Computed values

Crystal & Space group & System & Functional & Formation energy [eV per atom] & experiment \\
\hline
Cs2SeI4 & I4/mmm, No. 139 & - & DFT (LDA) & -0.9 & - \\
TlHgTaF6 & F-43m, No. 216 & - & DFT (r2SCAN) & -2.8 & - \\
MoSe2 & Pnnm & - & r2SCAN+rVV10 & -0.4 & MoSe2 (P63/mmc): formation enthalpy -0.8098 eV/atom (298 K, fluorine combustion calorimetry) \\
La5Mg2Be4Si6 & Pmmm, No. 47 & - & DFT (r2SCAN) & -0.6 & - \\
NaZrTcH6 & P4/nmm, No. 129 & - & DFT (r2SCAN) & -0.4 & - \\
K8(BO3)2(O2) & C2/m, No. 12 & - & r2SCAN+rVV10 & -1.9 & - \\
Tl2Sb & Pnma, No. 62 & - & DFT (r2SCAN) & 0.0 & - \\
Bi2CoAlO6 & R3, No. 146 & - & r2SCAN+U & -1.8 & - \\
MgAg7 & P-6m2 & - & DFT (r2SCAN) & -0.1 & - \\
Na3VO2F4 & P1, No. 1 & NSP calculation & r2SCAN+rVV10 & -2.8 & - \\
Lu2Ni & I4/mcm & - & DFT (r2SCAN) & -0.2 & - \\
CoRuP2 & Pmn21, No. 31 & - & DFT (r2SCAN) & -0.1 & - \\
In2GeI4 & Pbam, No. 55 & - & r2SCAN+rVV10 & -0.4 & - \\
PtO2 & Pbcn, No. 60 & - & DFT (r2SCAN) & -0.6 & PtO2 (phase not stated): formation enthalpy -134 kJ/mol (298 K) \\
Cs2KWO3F3 & R3m, No. 160 & - & DFT (r2SCAN) & -2.8 & - \\
DyPd3Be2 & P6/mmm, No. 191 & - & DFT (r2SCAN) & -0.7 & - \\
Ca4Pd7Ge6 & I4/mmm, No. 139 & - & DFT (r2SCAN) & -0.7 & - \\
Mg2Pt3O8 & R-3m & - & DFT (r2SCAN) & -1.2 & - \\
CsSnBr3 & Cmc21, No. 36 & - & r2SCAN+rVV10 & -1.3 & - \\
BaTl3 & P63/mmc, No. 194 & - & DFT (r2SCAN) & -0.4 & - \\
CsBiSn2O6 & P4/mmm, No. 123 & - & DFT-PBE & -1.4 & - \\
CaRh6SiP3 & P-6m2, No. 187 & - & DFT (r2SCAN) & -1.0 & - \\
SrZn2 & P6/mmm, No. 191 & - & DFT-PBEsol & -0.2 & - \\
NaTlBi2 & P4/mmm, No. 123 & - & r2SCAN+rVV10 & -0.2 & - \\